Computed values

At the PBEsol level, Ba4CaGe2 (C2/c) shows a modulus of rigidity (G) of 11 GPa and a Young modulus of 26 GPa.
At the r2SCAN level, Pt24OsCo7 (Pm-3m) shows a modulus of rigidity (G) of 96 GPa and a Young modulus of 255 GPa.